Simulation summary

[optB88-vdW//r2SCAN+rVV10] a-HfO2 with an OH site density of 6.7 sites/nm², trimethylindium adsorbed on a full inhibitor layer of (dimethylamino)trimethylsilane (bound by SiMe3(NMe2) + H* → SiC3H9* + C2H7N; 2.5 per nm²), less one molecule per cell,, 1.19 nm² of surface per supercell (remark: not checked against measurements; one patch of a glass that a learned potential made): E_ads of the molecule (negative = bound) = -1.21 eV
[rev-vdW-DF2//r2SCAN+rVV10] bare TiN(100) slab, bis(ethylcyclopentadienyl)ruthenium adsorbed on a full inhibitor layer of acetone (bound by acetone → C3H5O* + ½ H2; 3.4 per nm²), 1.78 nm² of surface per supercell (remark: not checked against measurements): E_ads of the molecule (negative = bound) = -0.61 eV